DFT results

α-cristobalite SiO2(101) slab bearing 4.9 single silanols (≡Si-OH) per square nanometer of surface, band of the bend of OH bonded to Hf and Si (one mode per cell) at the reacting site after the step O-HfCl3* + MeOH → O-HfCl2(OMe)* + HCl (earlier: HfCl4 binds at O-H and loses Cl as HCl), 1.6 nm² per periodic cell
functional: PBEsol
remark: not checked against measurements; the product may have lower forms; rough, from few k-points
infrared intensity (per cell, summed over both in-plane directions): 120 km/mol